DFT results

| crystal | space group | system | method | remark | result |
|---|---|---|---|---|---|
| Al₄NbZr | F4̄3m | - | PET-OMat-S (machine-learned potential) | - | bulk modulus 120 GPa |
| GaNi₂Ti | P4/mmm | - | DFT (PBEsol) | - | resistivity times mean free path, ρλ (mean over directions) 10.80 10⁻¹⁶ Ω m²; resistivity times mean free path, ρλ (in the basal plane) 10.88 10⁻¹⁶ Ω m²; resistivity times mean free path, ρλ (along c) 10.64 10⁻¹⁶ Ω m²; Poisson's ratio (Hill average) 0.358; longitudinal speed of sound in a polycrystal 5.590 km/s; transverse speed of sound in a polycrystal 2.629 km/s |
| SrIrAl4Si2 | P4/mmm | - | DFT (LDA) | - | density of states within about 0.2 eV of the Fermi level 0.227 states/eV per atom |
| IrNiV | P6₃/mmc | - | DFT (PBEsol) | without LO-TO splitting | top optical phonon 295 cm⁻¹ |
| ordered CsCaSb₀.₂₅P₀.₂₅As₀.₅ | I4mm | - | DFT (r2SCAN) | doubtful | hole mass (harmonic mean over directions) 1.495 m_e |
| MgY2F8 | C2/m | -1.5% uniaxial strain along [010] | DFT (r2SCAN) | - | longest distance from Mg to its first shell of neighbours 1.996 Å; mean transverse strain 0.339 % |
| C₂HfV₂ | R3̄m | - | hybrid DFT (HSE06) | - | density of states within about 0.2 eV of the Fermi level 0.243 states/eV per atom |
| PtTiZr | I4mm | - | MS2 | doubtful: it includes the strain energy of another functional's geometry | energy of formation -0.69 eV per atom |
| AuTiZr₂ | P4/mmm | on the lattice of Zr2TiCu | DFT (PBEsol) | - | resistivity at 300 K 52.4 μΩ cm |
| Cs2LiAg3F6 | C2 | on the lattice of Cs2Na3LiF6 | HISS | - | calculated smallest direct gap 4.299 eV |
| AgBaN₂ | P4/mmm | - | HSE12s+SOC | - | density of states within about 0.2 eV of the Fermi level 0.556 states/eV per atom; mean Fermi velocity 2.909 10⁵ m/s |
| Ga2AlAs3 | Cmc21 | - | hybrid DFT (HSE06) | - | calculated band gap 1.79 eV |